DFT results

Ti [Fm-3m] | rSCAN | electronic density of states near the Fermi level (within about 0.2 eV): 1.580 states/eV per atom | Fermi velocity averaged over the Fermi surface: 3.492 10⁵ m/s
N5 Sc4 Y1 [C2/m] | PET-OMat-S (machine-learned potential) | lowest zone-center optical phonon frequency (negative if imaginary): 174.9 1/cm
InGa3Se4 [P21/m], sheet, 3 layers | PET-OMAD-S+D3(BJ) (machine-learned potential) | cleavage energy E_cl: 0.50 J/m²
face-centered cubic Cu | TPSS | electronic density of states near the Fermi level (within about 0.4 eV): 0.332 states/eV per atom